First-principles data

PBE0-D3(BJ)//ωB97X-D3(BJ) gives SeF₄⁺ formation from gas-phase SeOF₄ (e⁻ + SeOF₄ → SeF₄⁺ + O + 2e⁻) (remark: not checked against measurements) a thermochemical threshold energy at 0 K of 14.04 eV.
r²SCAN predicts that the Σ59 (553)[1-10] symmetric tilt grain boundary in bcc Mo has a shortest Mo-Mo distance of 2.38 Å.
ωB97X-D3(BJ) predicts that gaseous WCl5(SMe)⁻ (doublet, anion of: pentachloro(methanethiolato)tungsten) has a shortest W-Cl distance (center to ligand) of 2.330 Å, a longest W-Cl distance (center to ligand) of 2.384 Å, a W-S distance of 2.310 Å, a smallest Cl-W-Cl angle of 88 degrees, a largest Cl-W-Cl angle of 179 degrees and a smallest Cl-W-S angle of 89 degrees.
ωB97M-V//ωB97X-D3(BJ) gives gaseous TiCl(OEt)⁺ (cation of: chloro(ethoxo)titanium) a ground-state spin multiplicity of 2.
r²SCAN gives H interstitial in amorphous In-Ga-Zn-O (In:Ga:Zn = 1:3:6) (charge -1, with H bonded to Zn at 1.57 Å, Zn at 1.88 Å, and 2.35 Å from the nearest O) (remark: a learned potential made the glass; this method's wavenumbers just missed their lab check) a highest harmonic wavenumber of H of 1793 cm-1 and a Bader charge of H of -0.41 e.
LAK gives Si on Mo's site in a stack of monoclinic HfO2(010) between Mo(110) electrodes with 5.6 more O per nm² (in the electrode's outer plane at interface 1, at a site bonded to 9 Mo + 2 O, 9.4×10¹³ per cm²) (remark: one site in one model; includes another atom's leaving its site; includes a wider rearrangement of the stack; not checked against measurements) a formation energy at the electrode's Fermi level (against Si and bcc Mo) of -0.67 eV.
r²SCAN+rVV10 on r²SCAN geometries predicts that an extra Co atom in porous OSG (SiCOH) with CH3:Si = 2:3 (mean over cells' lowest sites) (remark: not checked against measurements; the glass is a bond-switching model) has a transition level above valence band (+2/+1) of 1.36 eV, a transition level above valence band (+1/0) of 3.70 eV and a transition level above valence band (0/-1) of 5.01 eV.
r²SCAN gives an O atom (bonded to 2 Ga and 1 Zn; 2.88 Å from the defect) at an O vacancy (charge 0; the missing O was bonded to 2 Ga and 1 Zn; nearest metals Zn at 1.6 Å, Ga at 1.6 Å, Ga at 1.6 Å, Ga at 3.1 Å and Ga at 3.3 Å) in amorphous In-Ga-Zn-O (In:Ga:Zn = 1:2:1) (remark: not checked against measurements; a learned potential made the glass; with the core hole its sign may differ) an initial-state O 1s binding-energy shift (relative to its element's mean in the defect-free film) of 0.18 eV and an initial-state O 1s binding-energy shift (relative to the same atom without the defect) of 0.04 eV.
PBE0-D3(BJ)//ωB97X-D3(BJ) gives gaseous V(OMe)4 (name: tetramethoxovanadium) (remark: not checked against measurements) a vertical ionization energy of 7.53 eV, an adiabatic ionization energy of 6.86 eV, a vertical electron affinity of 0.28 eV, an adiabatic electron affinity of 1.19 eV and an anion vertical detachment energy of 1.89 eV.
r²SCAN predicts that the B–Ni complex (B_Si–Niᵢ) in Si (in its lowest form at each charge) has a lowest principal value of the elastic dipole (positive if it expands the crystal) (charge -1, Fermi level at the valence band top) of -9.2 eV, a middle principal value of the elastic dipole (positive if it expands the crystal) (charge -1, Fermi level at the valence band top) of -9.2 eV and a highest principal value of the elastic dipole (positive if it expands the crystal) (charge -1, Fermi level at the valence band top) of -8.6 eV.
optB88-vdW//rev-vdW-DF2 gives dissociation of adsorbed Al(CH₃)Br₂ into Al(CH₃)Br* and Br* on Al-terminated Al₃Ta(110) (remark: the same calculation in rev-vdW-DF2 missed its lab check) an activation barrier from the adsorbed reactant of 0.42 eV and an energy of the transition state relative to the gas-phase reactant of -1.66 eV.
scalar-relativistic MP2 predicts that an isolated system of one neutral iron atom and one neutral osmium atom (lowest electronic state found, relative to the separate atoms) (remark: not checked against measurements; lacks spin-orbit coupling, which matters here; far from CCSD(T), as second order isn't enough) has an interaction energy (1.3 Å apart) of 22.67 eV.
rev-vdW-DF2 predicts that AA-stacked bilayer MoS₂ (parallel, AbA AbA) (at +4% biaxial strain, sites lettered from the bottom, anions in capitals) (remark: not checked against measurements; sensitive to the choice of valence shells) has an energy relative to AbA BcB stacking of 82.93 meV per unit cell and an interlayer spacing between the facing atomic planes of 3.634 Å.
PBEsol gives m-HfO₂ (P21/c) (clamped to the polar phase's (011) plane at -1% biaxial strain, in its own lowest orientation) (remark: not checked against measurements) an energy relative to the polar Pca21 film of 0.4 meV per formula unit.
transition-state theory on optB88-vdW//r²SCAN+rVV10 gives the reaction [C5H4N]* + Ru(EtCp)2 → EtCp* + [C5H4N]Ru(EtCp)* (Ru(EtCp)2 = bis(ethylcyclopentadienyl)ruthenium) at a full inhibitor layer of pyridine (bound by pyridine → C5H4N* + ½ H2; 4.7 per nm²), less one molecule per cell, on bare Cu(111) (1.48 nm² cell, gas at 10 Pa) (remark: not checked against measurements; from a constrained structure, not a true saddle; with estimated vibrations) a log10 of the rate constant of the reaction from the adsorbed state in s⁻¹ (250 °C) of -31.6.
transition-state theory on r²SCAN+rVV10 gives the reaction [CH3O3S]* + HfCp(NMe2)3 → NMe2* + [CH3O3S]Hf(C5H5)(NMe2)2* (HfCp(NMe2)3 = (cyclopentadienyl)tris(dimethylamido)hafnium) at a full inhibitor layer of methanesulfonic acid (bound by MeSO3H → CH3SO3* + ½ H2; 5.7 per nm²) on bare Ru(0001) (1.57 nm² cell, gas at 10 Pa) (remark: not checked against measurements; from a constrained structure, not a true saddle; the final products' energy is unknown; with estimated vibrations) a log10 of the net rate per site in s⁻¹, ignoring competing reactions (150 °C) of -76.1, a log10 of the net rate per site in s⁻¹, ignoring competing reactions (250 °C) of -62.9 and a log10 of the net rate per site in s⁻¹, ignoring competing reactions (350 °C) of -53.9.
CCSD(T)//ωB97X-D3(BJ) predicts that the gas-phase ion-pair formation e⁻ + HfI(NMe2) → HfI⁺ + NMe2⁻ + e⁻ (remark: not checked against measurements) has a thermochemical threshold energy at 0 K of 10.62 eV.
PBEsol on HSE06 geometries predicts that Ti on the Hf site in HfZrO₄ (space group Pc) (polar orthorhombic phase, Hf and Zr in alternate (001) planes, charge +2, spin 1, about C1 symmetry, nucleus: Ti with 7 O at 1.90 to 2.21 Å, part of the defect, 2.21 Å from the atom with the most spin) (remark: not checked against measurements; a lower, rearranged state exists) has a quadrupole coupling eQVzz/h of ⁴⁷Ti of 29.2 MHz.
LAK with a full core hole on r²SCAN geometries gives an O atom (neighbours Zn at 1.85 Å (which has 3 O), Zn at 1.97 Å (5 O), In at 2.09 Å (5 O); 2.97 Å from the defect) at an O vacancy (charge +2; the missing O was bonded to 2 In, 1 Ga and 1 Zn; nearest metals Zn at 2.5 Å, In at 2.5 Å, Ga at 2.7 Å, In at 2.8 Å and Zn at 3.1 Å) in non-crystalline InGaZnO₄ (remark: such values missed their lab check; a learned potential made the glass) a shift of the onset of the O K-edge absorption (relative to the same atom without the defect) of -0.21 eV and a shift of the centroid of the O K-edge absorption (relative to the same atom without the defect) of 0.03 eV.
transition-state theory on PBE0-D3(BJ) predicts that the gas-phase reaction MoH6 + NH3 → MoH5(NH2) + H2 (remark: not checked against measurements; the reactants first form a complex; the barrier from the reactants' complex may be much higher) has a log10 of the rate per molecule in s⁻¹ under 100 Pa of the co-reactant (200 °C) of 6.4, a log10 of the rate per molecule in s⁻¹ under 100 Pa of the co-reactant (300 °C) of 5.9 and a log10 of the rate per molecule in s⁻¹ under 100 Pa of the co-reactant (400 °C) of 5.6.
HSE06 gives Ti on the Zr site in baddeleyite (ZrO₂) (charge +2, spin 1, about C1 symmetry) (remark: a lower, rearranged state exists) a net spin on all the O atoms of 2.11 electrons, a net spin on all the Ti atoms of -0.06 electrons and a net spin on all the Zr atoms of -0.05 electrons.
PBEsol ΔSCF on r²SCAN+rVV10 geometries gives a surface O atom (bonded to H and Si, and to Mo of the adsorbate; donating an H bond to O; 0.3 Å below the adsorbate-free surface's top heavy atom) beside the adsorbed product of the step Mo(CO)6 → Mo(CO)5* + CO on α-cristobalite SiO₂(101) surface with 4.9 single silanol groups per nm² (coverage 0.61 per nm²) (remark: its lab check passed, but had no case like this; the product may have lower forms) a core-level O 1s binding energy (from the vacuum level of the adsorbate-free surface, calibrated to one measured line) of 538.79 eV and a core-level O 1s binding-energy shift (relative to the substrate's own line) of 0.85 eV.
B3LYP-D4/C-PCM gives the third transition state in the aqueous cleavage of the Si-N bond of Si(OH)2F-NHSiH3 (a cluster model of silicon nitride) by F⁻ (3 further explicit waters, etchant at 1 mol/L, associative path; at this point: H transfer) a Si-N distance (bond to the leaving group) of 2.031 Å and a magnitude of the imaginary frequency of 749 cm-1.
r²SCAN predicts that a Si dangling bond (backed by two Si and one Ge, a model of the Pb1 centre) near the interface of SiO₂/Si₀.₇₅Ge₀.₂₅(001) strained to Si (1.0 Å into the Si0.75Ge0.25 from interface 1, total charge 0, reaction: Si-H + H2O → Si-OH + H2) (remark: one path at one site in one model; the products have a lower arrangement; only H's modes are counted; not checked against measurements) has a zero-point correction to the forward barrier (with hydrogen) of -0.141 eV, a zero-point correction to the forward barrier (with deuterium) of -0.100 eV, a zero-point correction to the reverse barrier (with hydrogen) of -0.034 eV, a zero-point correction to the reverse barrier (with deuterium) of -0.024 eV, a zero-point correction to the reaction energy (with hydrogen) of -0.107 eV and a zero-point correction to the reaction energy (with deuterium) of -0.076 eV.
LAK predicts that La on Hf's site in a stack of amorphous HfO2 between Ti3AlC(001) electrodes (2.7 Å from the electrode's outer plane at interface 1, at a site bonded to 1 Al + 5 O, 7.2×10¹³ per cm²) (remark: one site in one model; not checked against measurements) has a formation energy at the electrode's Fermi level (against double hcp La and hcp Hf) of -0.60 eV.
HSE06 (relaxed in HSE06) gives N on O's site in amorphous In-Ga-Zn oxide (In:Ga:Zn = 4:1:1) (at an O site originally bonded to In at 2.04 Å, In at 2.09 Å, In at 2.12 Å, Fermi level at the conduction band minimum, against ½N2 and ½O2) (remark: a learned potential made the glass; not checked against measurements, and a related check on crystals missed; one site in one model) a formation energy (charge 0) of 4.59 eV and a formation energy (charge -1) of 4.44 eV.
r²SCAN+rVV10 gives Hf₀.₅Zr₀.₅O₂ (polar orthorhombic Pca2₁) doped with Y on 6.25% of the cation sublattice and charge-balanced by vacancies on 1.56% of O sites (clamped to the polar phase's (001) plane at +1% biaxial strain, in its own lowest orientation, one quasi-random Hf15Zr15Y2O63 cell) a volume per cation site of 34.13 Å³ and a mean in-plane stress (positive if tensile) of 2.4 GPa.
LAK gives N on O's site in a stack of amorphous HfO2 and amorphous SiO2 between TiN(001) electrodes with 1.7 more O per nm² (10.5 Å from the electrode's outer plane at interface 1 (with the amorphous HfO2) and 1.7 Å from the boundary between the oxides, in the amorphous HfO2, at a site bonded to 3 Hf, 8.6×10¹³ per cm²) (remark: one site in one model) a number of Bader electrons that the electrode gains from the defect of -0.52 and a Bader charge of the N atom of -1.78 e.
RPBE on r²SCAN+rVV10 geometries gives one Na atom on free-standing pristine monolayer h-BN, at 2% biaxial tension (remark: the same calculation in r2SCAN+rVV10 missed its lab check) a binding energy (at its deepest site, against the free atom, positive if bound) of -0.02 eV and an energy relative to the free atom (at the transition state for passing through) of 9.10 eV.
ωB97M-V//ωB97X-D3(BJ) predicts that the gas-phase ion-pair formation e⁻ + GaMe(SH) → Ga(SH)⁺ + CH3⁻ + e⁻ (remark: not checked against measurements) has a thermochemical threshold energy at 0 K of 9.95 eV.
DD-PBE0 on r²SCAN geometries predicts that Ni_i in a-SiN:H ([H] = 20 at.%) (charge +2, Fermi level at mid-gap, mean over cells' lowest sites) (remark: not checked against measurements; the glass is a bond-switching model; the guest binds to a flaw of the glass in some cells) has a solution energy (against a free Ni atom) of -1.40 eV.
harmonic transition-state theory on optB88-vdW//rev-vdW-DF2 gives the reaction CH3CH2OH* → CH2CH2OH* + H* on Rh(111) (remark: the same calculation in rev-vdW-DF2 missed its lab check on barriers) a log10 of the forward rate constant in s⁻¹ (200 °C) of 5.4, a log10 of the forward rate constant in s⁻¹ (300 °C) of 6.5, a log10 of the forward rate constant in s⁻¹ (400 °C) of 7.3, a log10 of the backward rate constant in s⁻¹ (300 °C, per site at unit coverages) of 7.1 and a log10 of the reaction probability per collision from the gas (300 °C) of -3.1.